First-principles data

Q: What does PET-OMat-S (machine-learned potential) give for Ti6Fe3CoZn2 (space group I4mm) (remark: doubtful: the cell and its end members may not have kept one structure)?
A: The energy of mixing from Ti3Fe2Zn and Ti3Co2Zn in the P4/mmm structure is 0.659 meV/atom.

Task: estimate the mBEEF result for the (100) surface of K3OBr (space group P4/mbm) (14.5 Å film).
Answer: ionization energy 1.77 eV